crystal, space group, case, theory, remark, mean atomic volume [Å³/atom]
Ir₅Pt₃, I4̄m2, -, r2SCAN meta-GGA, -, 14.7
Li2MgSnS4, I-4, -, MACE-MPA-0 (machine-learned potential), -, 22.7
AlCoCu, P6̄2m, -, r2SCAN meta-GGA, doubtful, 12.1
MnNi₂, P2₁/m, -, SevenNet-0 (machine-learned potential), -, 11.3
double perovskite Ba₂INaO₆, -, -, HSE06 hybrid DFT, -, 14.5
NbP₂Si₂Zr, P4mm, -, PET-OMAD-S (machine-learned potential), -, 15.7
Cs2Ca2PAs, Pmma, -, DFT (PBEsol), -, 34.7
MgO₁₂Sr₃Zr₄, P4̄2m, -, rigid-ion Morse (force field), -, 13.8
LiTi, P4/nmm, -, r2SCAN meta-GGA, -, 18.5
Mn5Fe2Ni3, P4/mmm, -, DFT (PBEsol), -, 11.3
Ca₆FNSiSn, F4̄3m, -, DFT (PBEsol), -, 21.9
ordered Zr₃Mo₀.₅W₀.₅N₆, Cm, +0.5% [010] uniaxial strain, r2SCAN meta-GGA, -, 12.5